DFT results

Q: What does r2SCAN give for Pd5GeSi (space group P4/mmm)?
A: The absorption of a small sphere in water (400 to 700 nm) is 15 μm²/μm³ and the absorption of a small sphere in water (700 to 1350 nm) is 2.9 μm²/μm³.